unpassivated, adsorbate-free Si(001) surface, 2×1, reaction C2H4(g) → C2H4* (addition to dangling bonds; one C atom bonds to each site) at the two atoms of one dimer (bare Si and bare Si), 2.36 nm² surface cell by transition-state theory on rev-vdW-DF2//r²SCAN+rVV10 (remark: r2SCAN+rVV10 missed its lab check on barriers) -> log10 of the rate in s⁻¹ per unoccupied site for gas-phase reactant at 1 Torr crossing the barrier at 800 °C 4.5, log10 of the rate in s⁻¹ per unoccupied site for gas-phase reactant at 1 Torr crossing the barrier at 1000 °C 4.2, log10 k (s⁻¹) for barrier crossing from the adsorbed state, 400 °C 11.7, log10 k (s⁻¹) for barrier crossing from the adsorbed state, 600 °C 11.8, log10 k (s⁻¹) for barrier crossing from the adsorbed state, 800 °C 11.9, log10 k (s⁻¹) for barrier crossing from the adsorbed state, 1000 °C 11.9
a-SiO2 surface at a coverage of 4.1 Si-CH3 nm⁻², etch step (*O)3Si(CH3) + HCl(g) → (*O)3SiCl + CH4(g) (HCl replacing CH3), Si site, reactant r(Si-O) = 1.61, 1.64, 1.66 Å and r(Si-C) = 1.84 Å, rupture of the 1.84 Å bond, A_cell = 1.45 nm² by transition-state theory on RPBE//r²SCAN+rVV10 (remark: r2SCAN+rVV10 missed its lab check on barriers; may include the release of crowding strain; one patch of a glass that a learned potential made; one site of one small amorphous model) -> log10 of the forward rate per vacant site (s⁻¹) from the gas at a reactant partial pressure of 1 Torr and 25 °C -34.2, log10 of the forward rate per vacant site (s⁻¹) from the gas at a reactant partial pressure of 1 Torr and 250 °C -18.4, log10 of the forward rate per vacant site (s⁻¹) from the gas at a reactant partial pressure of 1 Torr and 600 °C -9.9
Si (001) (clean, 2x1, top 3 layers Ge), reaction Si2H6(g) → Si2H5* + H* (dissociative adsorption) at the two atoms of one dimer (bare Ge and bare Ge), 2.36 nm² surface cell by transition-state theory on r²SCAN+rVV10 (remark: this method missed its lab check on barriers) -> log10 of the rate in s⁻¹ per unoccupied site for gas-phase reactant at 1 Torr crossing the barrier at 400 °C 1.4, log10 of the rate in s⁻¹ per unoccupied site for gas-phase reactant at 1 Torr crossing the barrier at 600 °C 1.5, log10 of the rate in s⁻¹ per unoccupied site for gas-phase reactant at 1 Torr crossing the barrier at 800 °C 1.6, log10 of the rate in s⁻¹ per unoccupied site for gas-phase reactant at 1 Torr crossing the barrier at 1000 °C 1.7, log10 k (s⁻¹) for barrier crossing from the adsorbed state, 400 °C 8.2, log10 k (s⁻¹) for barrier crossing from the adsorbed state, 600 °C 9.0
β-Si3N4(0001) with 6.0 OH and 6.0 NH per nm², etch step (*N)2(*NH)Si(OH) + HF(g) → (*N)(*NH)SiF(OH) + *NH (HF breaking the Si-N back bond (to *N)), 1.50 nm² cell by transition-state theory on rev-vdW-DF2//r²SCAN+rVV10 (remark: r2SCAN+rVV10 missed its lab check on barriers; the surface is metastable, as it has a lower form) -> log10 of the forward rate per vacant site (s⁻¹) from the gas at a reactant partial pressure of 1 Torr and 25 °C -10.1, log10 of the forward rate per vacant site (s⁻¹) from the gas at a reactant partial pressure of 1 Torr and 250 °C -4.8, log10 of the forward rate per vacant site (s⁻¹) from the gas at a reactant partial pressure of 1 Torr and 600 °C -2.0, log₁₀ of the surface reaction rate constant k (s⁻¹) from the adsorbed state at 25 °C -7.5, log₁₀ of the surface reaction rate constant k (s⁻¹) from the adsorbed state at 250 °C 0.8, log₁₀ of the surface reaction rate constant k (s⁻¹) from the adsorbed state at 600 °C 5.2